When a tetragonal zirconia(001)/cubic scandium nitride (100) stack is calculated with r2SCAN+rVV10, the interfacial work of separation is 1.85 J/m², the d_min (film–substrate) is 2.06 Å and the interface dipole (ID) is 1.57 eV. When a rhombohedral LiPb(11-20)/orthorhombic hafnium monosilicide (210) stack is calculated with r2SCAN+rVV10, the interfacial work of separation is 1.41 J/m², the d_min (film–substrate) is 2.60 Å and the ΔΦ (LiPb relative to HfSi) is -0.365 eV. When In(101) on KCl(110) (rock salt structure) is calculated with r2SCAN+rVV10 (remark: this method failed a lab check: a work of adhesion's change between two substrates), the interfacial work of separation is 0.310 J/m², the work of adhesion (limited to the metal's work of cohesion) is 0.311 J/m² and the contact angle (CA) is 113 °. We ran r2SCAN+rVV10 on a fluorite-type nickel disilicide (110)/orthorhombic AlGaN2(100) [wurtzite (11-20)] stack (remark: this method failed a lab check: work of separation) and found that its interfacial work of separation is 2.13 J/m². When P63/mmc MoTe2(0001) on Fm-3m PbSe(100), fit 2 is calculated with r2SCAN+rVV10, the interfacial work of separation is 0.403 J/m², the d_min (film–substrate) is 3.78 Å and the interface dipole (ID) is 0.0321 eV. When a cubic boron nitride (110)/titanium dioxide (101) [I41/amd] stack is calculated with r2SCAN+rVV10, the interfacial work of separation is 1.36 J/m², the d_min (film–substrate) is 1.49 Å and the interface dipole (ID) is 1.32 eV. We ran r2SCAN+rVV10 on Fm-3m Au(110) on R-3m BaSiF6(11-20) (remark: this method failed a lab check: work of separation) and found that its interfacial work of separation is 0.377 J/m². When a monoclinic niobium ditelluride (20-1)/tetragonal magnesium fluoride (101) stack is calculated with r2SCAN+rVV10 (remark: this method failed a lab check: work of separation), the interfacial work of separation is 0.235 J/m². When an antimony(0001) coating on titanium nitride (110) (rock salt type) is calculated with r2SCAN+rVV10, the interfacial work of separation is 1.29 J/m², the work of adhesion (limited to the metal's work of cohesion) is 0.601 J/m², the contact angle (CA) is 0 ° and the interfacial separation is 2.51 Å. When a tetragonal Mo5Ge3(101)/hexagonal ruthenium(0001) stack is calculated with r2SCAN+rVV10, the interfacial work of separation is 4.60 J/m², the d_min (film–substrate) is 2.50 Å and the ΔΦ (Mo5Ge3 relative to Ru) is -0.506 eV. We ran r2SCAN+rVV10 on a cubic boron nitride (110)/cubic calcium telluride (100) stack and found that its interfacial work of separation is 0.289 J/m², its d_min (film–substrate) is 2.99 Å and its interface dipole (ID) is 0.0508 eV. We ran r2SCAN+rVV10 on an orthorhombic Ca3VN3(100)/monoclinic bismuth vanadate (010) stack and found that its interfacial work of separation is 1.42 J/m², its d_min (film–substrate) is 2.25 Å and its interface dipole (ID) is -2.85 eV. We ran r2SCAN+rVV10 on a trigonal tellurium(10-10)/orthorhombic zinc orthostannate (010) [spinel (110)] stack and found that its interfacial work of separation is 0.759 J/m², its d_min (film–substrate) is 2.18 Å and its interface dipole (ID) is -0.0949 eV. We ran r2SCAN+rVV10 on a β-Mo2N(001)/cubic beryllium sulfide (100) stack (remark: this method failed a lab check: work of separation) and found that its interfacial work of separation is 1.77 J/m². We ran r2SCAN+rVV10 on an orthorhombic copper antimony disulfide (001)/hexagonal zinc oxide (10-10) stack and found that its interfacial work of separation is 0.714 J/m², its d_min (film–substrate) is 2.21 Å and its interface dipole (ID) is -0.245 eV. We ran r2SCAN+rVV10 on a cubic magnesium selenide (100)/monoclinic Gd3BiO3(100) stack and found that its interfacial work of separation is 0.975 J/m², its d_min (film–substrate) is 2.01 Å and its interface dipole (ID) is 0.0852 eV.